Simulation summary

Within r²SCAN molecular dynamics, one impact of a neutral 50 eV Ar atom on Si(100)-(2×1) surface with all dimers doubly occupied by F (one per dimer atom) (normal incidence, impact parameter 1.28 Å to F (1.5 Å above the top) and 1.26 Å to Si (at the top), slab at 0 K, depths below the host's highest atom, negative above it) (remark: one trajectory, not a mean) is found to have a depth of the impinging particle after 0.8 fs of simulation time of -4.49 angstrom, a depth of the impinging particle after 5 fs of simulation time of -3.84 angstrom, a depth of the impinging particle after 9.2 fs of simulation time of -3.19 angstrom, a depth of the impinging particle after 13.5 fs of simulation time of -2.54 angstrom, a depth of the impinging particle after 18.1 fs of simulation time of -1.90 angstrom and a depth of the impinging particle after 22.9 fs of simulation time of -1.28 angstrom.

One impact of a neutral 75 eV Ar atom on bare Mo(110) (incident along the normal, aimed at a point 0.1 Å from the highest Mo atom, on a line that passes 0.10 Å from Mo at the top and 1.47 Å from Mo 2.1 Å below the top, slab at 0 K, depths below the host's highest atom, negative above it) was studied in r²SCAN molecular dynamics (remark: one trajectory, not a mean), where its depth of the impinging particle after 0.7 fs of simulation time equals -4.17 angstrom, its depth of the impinging particle after 4.1 fs of simulation time equals -3.52 angstrom, its depth of the impinging particle after 7.5 fs of simulation time equals -2.87 angstrom, its depth of the impinging particle after 10.9 fs of simulation time equals -2.22 angstrom, its depth of the impinging particle after 14.5 fs of simulation time equals -1.58 angstrom and its depth of the impinging particle after 17.8 fs of simulation time equals -1.13 angstrom.